{"compound": "Sn2ZnMgBa", "space_group": "P4/nmm", "method": "r2SCAN+rVV10", "mass per unit volume [g/cc]": 5.74, "E_compound − E_competing phases [meV/atom]": -17, "cohesive energy (E_coh) [eV per atom]": 3.09, "density of states at the Fermi energy [per eV per atom]": 0.24}
{"compound": "Rh3YB2", "space_group": "P6/mmm", "method": "r2SCAN meta-GGA", "mass per unit volume [g/cc]": 8.86, "E_compound − E_competing phases [meV/atom]": 3, "cohesive energy (E_coh) [eV per atom]": 6.22, "density of states at the Fermi energy [per eV per atom]": 0.37}
{"compound": "AgZnF3", "space_group": "R-3c", "method": "r2SCAN meta-GGA", "mass per unit volume [g/cc]": 6.16}
{"compound": "Bi2In2Cs", "space_group": "I4/mmm", "method": "r2SCAN+rVV10", "mass per unit volume [g/cc]": 6.82, "E_compound − E_competing phases [meV/atom]": -51, "cohesive energy (E_coh) [eV per atom]": 2.57, "density of states at the Fermi energy [per eV per atom]": 0.17}
{"compound": "HfK2As2O6", "space_group": "R-3m", "method": "r2SCAN meta-GGA", "mass per unit volume [g/cc]": 4.86, "E_compound − E_competing phases [meV/atom]": 35, "cohesive energy (E_coh) [eV per atom]": 5.02}
{"compound": "Zr2PCl2", "space_group": "R-3m", "method": "r2SCAN+rVV10", "mass per unit volume [g/cc]": 4.56, "E_compound − E_competing phases [meV/atom]": 70, "cohesive energy (E_coh) [eV per atom]": 5.41, "density of states at the Fermi energy [per eV per atom]": 0.48}
{"compound": "VNa3O4", "space_group": "C2", "method": "r2SCAN meta-GGA", "mass per unit volume [g/cc]": 2.71, "cohesive energy (E_coh) [eV per atom]": 4.71, "measured": "VNa3O4 (cubic): density = 2.722 g/cm³"}
{"compound": "NaN3", "space_group": "P63/mmc", "method": "r2SCAN+rVV10", "mass per unit volume [g/cc]": 1.95, "E_compound − E_competing phases [meV/atom]": -18, "measured": "NaN3 (hexagonal, R-3m): density = 1.846 g/cm³ (293 K)"}
{"compound": "LiZnSi", "space_group": "P-6m2", "method": "r2SCAN meta-GGA", "mass per unit volume [g/cc]": 3.62, "cohesive energy (E_coh) [eV per atom]": 2.73, "density of states at the Fermi energy [per eV per atom]": 0.194}
{"compound": "Sc3FeC4", "space_group": "Immm", "method": "r2SCAN meta-GGA", "mass per unit volume [g/cc]": 4.42, "cohesive energy (E_coh) [eV per atom]": 6.40, "density of states at the Fermi energy [per eV per atom]": 0.252}
{"compound": "Mo2WTe6", "space_group": "P-6m2", "method": "optB88-vdW", "mass per unit volume [g/cc]": 7.36}
{"compound": "cubic Laves phase Pd2Sr", "method": "r2SCAN meta-GGA", "mass per unit volume [g/cc]": 8.23, "E_compound − E_competing phases [meV/atom]": -63, "cohesive energy (E_coh) [eV per atom]": 3.99, "density of states at the Fermi energy [per eV per atom]": 0.32, "measured": "density = 8.474 g/cm³ (Cu2Mg type (C15))"}
{"compound": "Ti2LiN3", "space_group": "Cmcm", "method": "r2SCAN meta-GGA", "mass per unit volume [g/cc]": 3.60, "cohesive energy (E_coh) [eV per atom]": 5.79}
{"compound": "CdCaLi", "space_group": "Imm2", "method": "DFT (PBEsol)", "mass per unit volume [g/cc]": 3.55, "density of states at the Fermi energy [per eV per atom]": 0.70}
{"compound": "SrMg(CO3)2", "space_group": "R-3", "method": "r2SCAN meta-GGA", "mass per unit volume [g/cc]": 3.36, "E_compound − E_competing phases [meV/atom]": 10, "cohesive energy (E_coh) [eV per atom]": 5.91}
{"compound": "Pb", "space_group": "Fm-3m", "method": "r2SCAN+rVV10", "mass per unit volume [g/cc]": 11.30, "cohesive energy (E_coh) [eV per atom]": 3.10, "density of states at the Fermi energy [per eV per atom]": 0.48, "measured": "density = 11.3 g/cm³ (fc cubic, 293 K), cohesive energy = 2.03 eV per atom (fcc)"}
{"compound": "WTa2Bi2K2O12", "space_group": "R-3", "method": "r2SCAN meta-GGA", "mass per unit volume [g/cc]": 8.46, "E_compound − E_competing phases [meV/atom]": 106, "cohesive energy (E_coh) [eV per atom]": 5.67}
{"compound": "Tc2AlSi", "space_group": "Fm-3m", "method": "DFT (PBE)", "mass per unit volume [g/cc]": 7.72, "E_compound − E_competing phases [meV/atom]": 176, "cohesive energy (E_coh) [eV per atom]": 5.79, "density of states at the Fermi energy [per eV per atom]": 0.89}
{"compound": "GeS", "space_group": "R3m", "method": "r2SCAN meta-GGA", "mass per unit volume [g/cc]": 3.33, "E_compound − E_competing phases [meV/atom]": 97, "cohesive energy (E_coh) [eV per atom]": 3.62, "measured": "GeS (Pnma): cohesive energy = 715 kJ/mol (heats of formation); GeS (amorphous): density = 3.31 g/cm³ (freshly precipitated powder)"}
{"compound": "BeZnSe2", "space_group": "I-42d", "method": "r2SCAN meta-GGA", "mass per unit volume [g/cc]": 4.88, "E_compound − E_competing phases [meV/atom]": 10, "cohesive energy (E_coh) [eV per atom]": 3.47}
{"compound": "InTlSiTe4", "space_group": "I-4", "method": "r2SCAN meta-GGA", "mass per unit volume [g/cc]": 5.58, "E_compound − E_competing phases [meV/atom]": 26, "cohesive energy (E_coh) [eV per atom]": 2.90}
{"compound": "ordered PtHg0.5Zn0.5", "space_group": "P4/mmm", "method": "r2SCAN meta-GGA", "mass per unit volume [g/cc]": 17.17, "E_compound − E_competing phases [meV/atom]": 49, "cohesive energy (E_coh) [eV per atom]": 3.66, "density of states at the Fermi energy [per eV per atom]": 0.23}
{"compound": "RbNaAs2", "space_group": "C2221", "method": "r2SCAN+rVV10", "mass per unit volume [g/cc]": 3.54, "cohesive energy (E_coh) [eV per atom]": 2.56}
{"compound": "NaYPt2As2", "space_group": "P63/mmc", "method": "r2SCAN meta-GGA", "mass per unit volume [g/cc]": 8.58, "E_compound − E_competing phases [meV/atom]": 54, "cohesive energy (E_coh) [eV per atom]": 4.66, "density of states at the Fermi energy [per eV per atom]": 0.49}